First-principles data

rev-vdW-DF2 run on the reaction AlClF* → AlCl* + F* on Al-terminated Ni2Al3(10-11) finished: Al-F distance in the transition state (breaking bond) = 2.76 Å, magnitude of the transition state's imaginary frequency (rigid slab) = 34 cm-1, zero-point correction to the forward barrier = -0.01 eV